amorphous In-Ga mixed oxide with a molar In-to-Ga ratio of 1:5, O atom (bonded to 3 Ga at 1.84 to 2.03 Å) (the higher in coupling of 2 such), pristine, quenched model 3 by HSE06 on r2SCAN geometries (remark: such values missed their lab check; a learned potential made the glass) → ¹⁷O quadrupolar coupling constant C_Q 5.51 MHz
initially bare diamond(100), with symmetric dimers (2×1), after adsorbing 7.9 HF per nm², cell area 1.01 nm² by r2SCAN+rVV10 (remark: r2SCAN+rVV10's magnetism here may be an artefact) → average Bader charge on added H atoms coordinated to 1 C 0.08 e, r(H-C), average bond length for added H atoms bonded to 1 C 1.088 Å
Si(100)-(2×1), with one H on each dimer atom, V atom (in C6H14O3V; bonded to 3 O, and to Si of the surface) of the adsorbed product of the step Si-H* + VO(OiPr)3 → Si-VO(OiPr)2* + iPrOH, coverage 0.85 per nm² by PBEsol ΔSCF on r2SCAN+rVV10 geometries (remark: not checked against measurements; the product may have lower forms; less sure, as electrons probably drifted into a level that the hole pulls down; less sure for a transition metal in a compound) → core-level V 2p3/2 binding-energy shift (relative to V bonded to 4 O in gaseous VO(OiPr)3) -2.00 eV
one Re atom on free-standing monolayer InSe with one Se vacancy in the upper face by HSE06+rVV10 on r2SCAN+rVV10 geometries (remark: not checked against measurements; assumes that the spin changes freely; leaving the opening costs more) → out-of-plane migration barrier through the layer, starting at the deepest site 3.84 eV